{"formula": "zinc sulphide (ZnS)", "sg": "P3m1", "lab value": "ZnS (phase not stated): band gap = 3.7 eV (0 K)", "xc": "PBE", "calculated band gap [eV]": 2.03}
{"formula": "titanium tantalum niobium carbide (TiTa2NbC4)", "sg": "P2/m", "case": "-1.6% uniaxial strain along [010]", "xc": "PBE", "calculated band gap [eV]": 0.00}
{"formula": "ZnAl2Se4", "case": "sheet, on the lattice of ZnAl2S4", "xc": "PBE", "calculated band gap [eV]": 0.75}
{"formula": "Zr3Ge3N8", "sg": "R-3m", "xc": "HSE06+D3(BJ)", "calculated band gap [eV]": 0.44}
{"formula": "Hf4CN2", "sg": "I-4m2", "case": "-2.4% biaxial strain in the (100) plane, other dimensions held", "xc": "PBEsol", "calculated band gap [eV]": 0.00}
{"formula": "Zn3S2Se", "sg": "R3", "xc": "r2SCAN", "calculated band gap [eV]": 2.36}
{"formula": "HfTi6N7", "sg": "I4/mmm", "case": "-1% biaxial strain in the (001) plane", "xc": "PBEsol", "calculated band gap [eV]": 0.00}
{"formula": "SbPN2Cl4", "sg": "Cm", "xc": "PBE+D3(BJ)", "calculated band gap [eV]": 2.41}
{"formula": "cubic perovskite PTO", "case": "started as Pm-3m", "xc": "LAK", "calculated band gap [eV]": 2.19}
{"formula": "tetragonal GeS2", "sg": "I-42d", "case": "-1.5% biaxial strain in the (110) plane", "lab value": "unstrained GeS2 (amorphous, glass): optical gap = 3.2 eV (approximate)", "xc": "PBE0@PBE", "calculated band gap [eV]": 4.11}
{"formula": "tantalum zirconium nitride (TaZrN2)", "sg": "P3m1", "xc": "optB88-vdW", "calculated band gap [eV]": 0.00}
{"formula": "Sn4Si4C5Ge3", "sg": "P3m1", "case": "at 1.5 GPa", "xc": "LDA", "calculated band gap [eV]": 0.00}
{"formula": "CoBiTe", "sg": "P2/m", "case": "+2.4% uniaxial strain along [100], other dimensions held", "xc": "PBE", "calculated band gap [eV]": 0.00}
{"formula": "beta-NaFeO2-type magnesium silicon nitride", "case": "+3% uniaxial strain along [100]", "lab value": "unstrained MgSiN2 (Pna21): band gap = 5.6 eV (X-ray emission and absorption)", "xc": "PBEsol", "calculated band gap [eV]": 3.88}
{"formula": "yttrium lutetium vanadium oxide (YLuV2O8)", "sg": "I-4m2", "xc": "revPBE", "calculated band gap [eV]": 2.91}
{"formula": "barium strontium zirconium oxide (Ba3SrZr2O8)", "sg": "Amm2", "case": "+1.5% uniaxial strain along [001]", "xc": "HSE06@PBE", "calculated band gap [eV]": 5.12}